Simulation summary

| compound | space group | functional | calculated bandgap energy [eV] |
|---|---|---|---|
| CsSrBiCl6 | P312 | HSE06 | 5.10 |
| orthorhombic LiAgTe | Pnma | HSE06 | 1.36 |
| rhombohedral InGaTe₂ | R3m | HSE06+D3 | 0.68 |
| orthorhombic CuGaSi₂P₄ | Pmn2₁ | r²SCAN | 0.72 |
| rhombohedral CaGeF₆ | R-3 | HSE06 | 8.99 |
| tetragonal K₂Na₂Ag₂Se₃ | I4mm | HSE06 | 1.63 |
| rhombohedral KAcS₂ | R-3m | an optimally tuned hybrid with spin-orbit coupling | 4.60 |
| hexagonal YbAg₅ | P6/mmm | r²SCAN | 0.00 |
| hexagonal titanium monosulphide (TiS) | P-6m2 | HSE06 | 0.00 |
| SrPd2In2 | P4/nmm | PBEsol | 0.00 |
| tetragonal Ba₂RhH₄ | I4/mmm | LDA | 0.00 |
| orthorhombic Rh₂Sn | Pnma | r²SCAN | 0.00 |
| triclinic BiHg₂BeF₇ | P1 | HSE06 | 3.93 |
| Na4Ga7N6 | P3m1 | r²SCAN | 0.00 |
| Cs3AuI2 | P-3m1 | HSE06 | 3.73 |
| orthorhombic Tl₂SnO₃ | Pnma | r2SCAN+rVV10 | 1.44 |